Compound; Symmetry; Case; Method; Remark; Transverse ordinary magnetoresistance Δρ/ρ_0 (three-axis mean, B × mean free path = 100 T·nm) [%]; Transverse ordinary magnetoresistance Δρ/ρ_0 (three-axis mean, B × mean free path = 1000 T·nm) [%]; Orbital Δρ/ρ (B ∥ I, three-axis average, Bℓ = 100 T nm) [%]; Orbital Δρ/ρ (B ∥ I, three-axis average, Bℓ = 1000 T nm) [%]
rock-salt ZrC; Fm-3m; r2SCAN structure; PBEsol + Boltzmann transport with a constant mean free path; not checked against measurements; 1.9; 77; 0.29; 4.2
Mo₂BC; Cmcm, orthorhombic; r²SCAN meta-GGA geometry, axes labelled b, a, c from longest to shortest; LAK + Boltzmann transport with a constant mean free path; "not checked against measurements; the lattice has imaginary phonons at 295 K in one or more functionals"; 2.0; 48; 0.93; 14